Formula & System & Theory & Result \\
\hline
(2×1) phase of Cl-covered Si(001) & reaction PH3(g) + Cl* → PH2* + HCl(g) (exchange with a surface group; the two bonds swap partners) at a surface Ge atom next to Si, lateral cell area of 2.36 nm² & r²SCAN+rVV10 & P-Ge bond length of the newly formed bond in the product 2.33 Å \\
2×2 adatom structure of clean Ge(111) & reaction PH3(g) → PH2* + H* (dissociative adsorption; PH2 goes to the Ge rest atom and H to the Ge adatom) at an adatom and the nearest rest atom (bare Ge and bare Ge), lateral cell area of 1.66 nm² & r²SCAN+rVV10 & P-Ge bond length of the newly formed bond in the product 2.34 Å; H-Ge bond length of the newly formed bond in the product 1.55 Å \\